At the TPSS level, orthorhombic La-Ti-Pd-Rh compound LaTi2PdRh [Fmm2, #42] (remark: doubtful: it includes the strain energy of another functional's geometry) shows a mixing energy relative to LaTi2Rh2 and LaTi2Pd2 in the I4/mmm structure of -13.75 meV per atom.